First-principles data

Crystal	Symmetry	Case	Method	Remark	Result	experiment
niobium(II) oxide	Pm3̄m, #221	Sb on the Nb site, 1 in 12	PBEsol	-	electronic density of states near the Fermi level (within about 0.4 eV) 0.375 states/eV per atom	-
Zn₂PBr	R3m, #160	2D form, 1 layer	revPBE+D3(BJ)	doubtful	ionization potential 4.06 eV	-
ZrWC₂	P6̄m2, #187	-	PBEsol	-	formation energy -0.47 eV per atom	-
CdI2-type iron dibromide	P3̄m1, #164	-	rev-vdW-DF2	-	lattice parameter a 3.674 angstrom; c 6.215 angstrom; theoretical density 4.930 g/cm3; mean nearest-neighbor separation 2.602 angstrom; average layer-to-layer distance 6.215 angstrom	a = 3.74, c = 6.171 Å (hexagonal), density 4.64 g/cm³ (CdI2 type)